DFT results

Within r2SCAN meta-GGA, CsCl-type YSb in Pm-3m is found to have a CIELAB a* − b* of 1.8.